amorphous SiCN:H dielectric whose H atomic fraction is 21% (represented by Si46N32C26H28), one HCl molecule, bottleneck of one supercell, Si11C5N6 ring, centered 1.77 Å from the nearest atom of the pristine host, shortest guest–host distance 1.42 Å for H···H
functional: r2SCAN on r2SCAN+rVV10 geometries
remark: not checked against measurements; the glass is a bond-switching model; for the intact gas, which may also react with the glass; counted from a lower form of the glass
barrier to diffusion (highest point of the easiest path through the glass, relative to the lowest site): 1.48 eV

Al2O3 glass, one Ar atom, diffusion bottleneck in one simulation cell, ring of 6 Al + 6 O, center 1.42 Å from the nearest unperturbed host atom, closest contact d(Ar–Al) = 2.45 Å
functional: rev-vdW-DF2 on r2SCAN+rVV10 geometries
remark: not checked against measurements; a learned potential made the glass; bonds of the glass change; counted from a lower form of the glass
barrier to diffusion (highest point of the easiest path through the glass, relative to the lowest site): 3.16 eV